compound, space group, case, functional, remark, result
GdRhGa, P-62m, -, DFT-PBEsol, -, magnetic moment 2.35 μ_B/atom
Bi2S3O10, "C2/c, #15", -, DFT-r2SCAN, -, formation energy from the elements -1.40 eV atom⁻¹
BaCaSeTe, R3m, -, DFT-PBEsol, -, formation energy from the elements -1.83 eV atom⁻¹
ScPd2, "Fd-3m, #227", -, DFT-PBEsol, -, bulk modulus B_0 154 GPa
HgGeSe, Pmn21, +1.2% biaxial strain in the (001) plane, DFT-PBEsol, -, average volume per atom 25.2 Å³ per atom
BaGe3Te4, "Pm, #6", "under biaxial strain of +1.5% in the (100) plane, other dimensions fixed", PET-OMat-S (machine-learned potential), -, total energy per atom referenced to zero strain 2.935 meV atom⁻¹; average of the two in-plane principal stresses (tension taken as positive) 0.935 GPa
MgTaRuCu, "F-43m, #216", -, DFT-PBEsol, -, theoretical electronic band gap 0.00 eV
La2FeNiO6, R-3, -, PET-OMat-S (machine-learned potential), -, bulk modulus B_0 147 GPa
SbAs5S3Se6, "Cm, #8", -1.5% strain applied along the [100] axis, HSEsol, -, theoretical electronic band gap 0.80 eV
ordered Zr2Al0.5In0.5, "Pmmn, #59", -, HSE12s, doubtful: it includes the strain energy of another functional's geometry, energy relative to the P-6m2 ordering -4.795 meV atom⁻¹
PtFePdNi, P2/m, -, TM, -, magnetic moment 1.11 μ_B/atom
CoNi2Zn, "P4/mmm, #123", -, DFT-PBEsol, -, magnetic moment 0.61 μ_B/atom